Computed values

compound, system, method, remark, result
zinc-blende InP, "Si at the In position paired with a H interstitial defect (Si_In–H_i), charge +1, spin 1/2, about C3v symmetry, nucleus: P with 4 In at 2.55 to 2.56 Å, 8.67 Å from the atom with the most spin, mean of 3 alike", hybrid DFT (HSE06), this charge is never the stable one, net spin on the atom (in its Voronoi cell) 0.014 electrons; net s spin on the atom (in its PAW sphere) 0.001 electrons; net p spin on the atom (in its PAW sphere) 0.007 electrons
tellurobismuthite (Bi2Te3), P interstitial defect (P_i), hybrid DFT (HSE06), -, "distance from the P atom to its nearest neighbour, Te (charge +3) 2.51 Å; distance from the P atom to its nearest neighbour, Te (charge -1) 2.41 Å"
bare β-Si3N4 (10-10) surface, "surface N atom (bonded to H and 2 Si; donating an H bond to N; level with the adsorbate-free surface's top heavy atom) beside reacted acetic acid (split into C2H3O2 (on Si) and H (on N)), adsorbed at an areal density of 0.76/nm²", r2SCAN ΔSCF on r2SCAN+rVV10 geometries, "its lab check passed, but had no case like this; other products may be lower", "core-level N 1s binding energy (from the vacuum level of the adsorbate-free surface, calibrated to one measured line) 403.19 eV; core-level N 1s binding-energy shift (relative to the substrate's own line) -0.33 eV; initial-state part of the N 1s shift (relative to the substrate's own line) -0.74 eV; final-state (screening) part of the N 1s shift (relative to the substrate's own line) 0.41 eV"
gaseous La(OH)(OEt)2, name: diethoxo(hydroxo)lanthanum, B2GP-PLYP-D3(BJ)//ωB97X-D3(BJ), not checked against measurements, vertical ionization energy 9.22 eV; adiabatic ionization energy 8.27 eV; vertical electron affinity 0.31 eV; adiabatic electron affinity 0.41 eV; anion vertical detachment energy 0.54 eV
protolytic elimination of HF from Ir(OH)3F3 + H2O to form Ir(OH)4F2 in the gas phase, -, transition-state theory with Eckart tunneling on PW6B95-D3(BJ)//ωB97X-D3(BJ), the same calculation in ωB97M-V missed its lab check on rates; strong spin-orbit coupling is left out, "log10 of the rate constant in cm³ molecule⁻¹ s⁻¹ (100 °C, high-pressure limit) -33.3; log10 of the rate constant in cm³ molecule⁻¹ s⁻¹ (200 °C, high-pressure limit) -29.0; log10 of the rate constant in cm³ molecule⁻¹ s⁻¹ (300 °C, high-pressure limit) -26.2; log10 of the rate constant in cm³ molecule⁻¹ s⁻¹ (400 °C, high-pressure limit) -24.2"
"HfO2 (polar orthorhombic, No. 29) doped with Sr and Ta on 6.25% and 12.5% of the cation sites respectively", "0 GPa, one Hf26Ta4Sr2O64 quasirandom supercell, lowest of the unconstrained ferroelectric switching paths found, 32 formula units", DFT (PBEsol), not checked against measurements; the saddle is unconfirmed, switching barrier 35.0 meV per formula unit
substitutional Y on the Ru site in amorphous Ru70Ta30, site-averaged, RPBE on r2SCAN geometries, the same calculation in r2SCAN missed its lab check; a learned potential made the glass; some hops differ from the host atom's; only 1 site gave a value; sites were chosen for an easy hop of the host's atom, activation energy of the vacancy hop relative to Ru's own (barrier difference less binding) -2.24 eV
a bilayer of GaSe-type GaInS2 (S-In-Ga-S from the bottom) on SnSe2 sliding from AbC AccA to AbC BaaB stacking, "sites lettered from the bottom, anions in capitals, strained to a common lattice", r2SCAN+rVV10, not checked against measurements; the shear stress is rough, peak interlayer shear stress (out of AbC AccA stacking) 301 MPa